Calculated properties

AgCuGa2Se4 in Amm2 by DFT (PBEsol) => calculated band gap 0.00 eV
Pd3As in P1, neutral H interstitial, 32-atom cell, Pd-rich by DFT (PBEsol) => ΔEf -0.01 eV
ordered PbS₀.₂Se₀.₈ (110) surface in No. 87, 13.6 Å film by r2SCAN meta-GGA => E_vac − E_VBM 4.87 eV
ordered In₀.₅Ga₀.₂₅Al₀.₂₅N in No. 38 by HSE06 hybrid DFT => calculated widest band gap in the vicinity of the Fermi level 1.844 eV, calculated ε(lowest unoccupied) − ε(highest occupied) 1.844 eV
TaNi7 in P-6m2, neutral Ni vacancy (site 3 of 3), 24-atom cell, Ta-rich by PET-OMAD-S (machine-learned potential) => ΔEf 1.54 eV
In1 N6 Sc4 Y1 in No. 156 by r2SCAN meta-GGA => lattice parameter a 3.258 Å, c lattice constant 15.82 Å
Co1 Ni2 W1 (100) surface in No. 139, 3.5 Å film by vdW-DF2 (remark: doubtful: it includes the strain energy of another functional's geometry) => surface energy per unit area 2.40 J/m2
B3 Nb2 in No. 63 by DFT (PBEsol) => density of electronic states g(E) within roughly 0.2 eV on either side of the Fermi level 0.276 states/eV per atom
Ga3 V5 (100) surface in No. 119, 7.3 Å film by r2SCAN meta-GGA => average nearest-neighbour interatomic distance 2.545 Å, z_max − z_min of the slab's atomic positions 6.018 Å, min. internuclear distance 2.451 Å
ordered In₀.₅Ga₀.₅As (010) surface in No. 26, 14.4 Å film by HSE06 hybrid DFT => surface energy per unit area 0.53 J/m2
Ag1 Cu1 Fe2 O4 in No. 187, Cd_Ag, 1 in 4 by DFT (PBEsol) (remark: doubtful: it relaxed to a cell whose proportions differ from the given one's by over 8%) => density of electronic states g(E) within roughly 0.4 eV on either side of the Fermi level 0.670 states/eV per atom, spin polarisation near the Fermi level -73.21 %, net spin magnetisation per cell 9.136 μB, highest spin moment of any atom 1.065 μB
YIn6 in P4/nbm by DFT (PBEsol) => min. optical phonon freq. at Γ (imag. as negative) 24.53 cm^-1
Ca2 Ni3 Pt1 in No. 166, neutral Nᵢ, 24-atom cell by r2SCAN meta-GGA => density of electronic states g(E) within roughly 0.4 eV on either side of the Fermi level 0.625 states/eV per atom
Pb5SSe2Te2 in C2/m by DFT (PBEsol) (remark: doubtful: it relaxed to a cell whose proportions differ from the given one's by over 8%) => average volume per atom 29.7 Å³/atom
pilsenite (Bi₄Te₃), I_Te (6-fold site), 1 in 12 by HSE06 hybrid DFT => calculated ε(lowest unoccupied) − ε(highest occupied) 0.000 eV
Zr4GaSnC2 in P-6m2 by DFT (PBEsol) => min. optical phonon freq. at Γ (imag. as negative) 69.78 cm^-1
scheelite-type CsTcO₄ (001) surface in No. 88, 13.9 Å film by AM05 => E_vac − E_VBM 6.98 eV
Ge3 Ti5 in No. 193, Sc_Ge, 1 in 12 by r2SCAN meta-GGA => lattice parameter a 7.589 Å, c lattice constant 5.212 Å, mean dopant-site bond length (CN = 11) 2.815 Å, ΔV/V (per-atom volumes) 1.656 %
Mo3 Nb2 Se10 in No. 8, sheet, 2 layers by rVV10 => density of electronic states g(E) within roughly 0.2 eV on either side of the Fermi level 0.297 states/eV per atom
PtAu4Ag4 in I4/mmm, (001) surface, 6.2 Å film by HSEsol => calculated band gap 0.00 eV
Br6 Rb2 Re1 in No. 225 by revTPSS (remark: not the ground state) => net magnetization 0.33 μB per atom
Ag1 Cl3 Mg1 (110) surface in No. 11, 13.1 Å film by HSE06 hybrid DFT => calculated smallest direct gap 4.220 eV
ordered Ta₀.₆Nb₀.₄N in No. 187, neutral V_Nb, 40-atom cell by DFT (PBEsol) => density of electronic states g(E) within roughly 0.4 eV on either side of the Fermi level 0.223 states/eV per atom
HgTl2SnI4 in C2/m by DD-r²SCANH => calculated widest band gap in the vicinity of the Fermi level 2.416 eV, calculated ε(lowest unoccupied) − ε(highest occupied) 2.416 eV
Ag3 Al1 (100) surface in No. 12, 10.0 Å film by OFR2 => work function 4.21 eV
Al2 Rh1 Ru1 in No. 225, Ni_Rh, 1 in 8 by DFT (PBEsol) (remark: doubtful) => density of electronic states g(E) within roughly 0.4 eV on either side of the Fermi level 0.350 states/eV per atom
Nb2MoReSe8 in No. 25, neutral Re-on-Se antisite (site 2 of 4), 24-atom supercell by HSE06 hybrid DFT => density of electronic states g(E) within roughly 0.4 eV on either side of the Fermi level 0.226 states/eV per atom
Cu1 Mg4 Zn1 (100) surface in No. 97, 6.5 Å film by mBEEF (remark: doubtful: it includes the strain energy of another functional's geometry) => surface energy per unit area 1.02 J/m2
Co4 Fe1 Ga5 in No. 123 by DFT (PBEsol) => average volume per atom 11.5 Å³/atom
C1 Mn4 in No. 221, P_C, 1 in 7 by r²SCAN+rVV10 => density of electronic states g(E) within roughly 0.4 eV on either side of the Fermi level 0.762 states/eV per atom, spin polarisation near the Fermi level -37.15 %, net spin magnetisation per cell 98.19 μB, highest spin moment of any atom 4.167 μB
MgLaPd2Ge2 in P-3m1, (10-10) surface, 15.0 Å film by DFT (PBEsol) => surface energy per unit area 1.55 J/m2
Cs2RuCl6 in Fm-3m, (110) surface, 14.3 Å film by SevenNet-l3i5 (machine-learned potential) => surface energy per unit area 0.08 J/m2